Simulation summary

## NbN on nitride planes Al·Al·Al·Al·Al·Al·Al·In·Al·Al·Al·Al·Al on GaN at +0% strain, In in channel plane 5
PBE results
remark: planes in order from the GaN
sheet density: 16.9 10¹²/cm²
least buckling of a nitride plane: 0.57 Å
depth of the electron gas: 10.0 Å
subband splitting: 0.715 eV

## TiN/AlN/GaN heterostructure under −2.4% strain with seven AlN monolayers and In in monolayer 3 of the channel
PBEsol results
remark: planes in order from the GaN
sheet density: 11.7 10¹²/cm²
mean barrier height: 1.97 eV
least buckling of a nitride plane: 0.60 Å
depth of the electron gas: 5.80 Å
subband splitting: 1.16 eV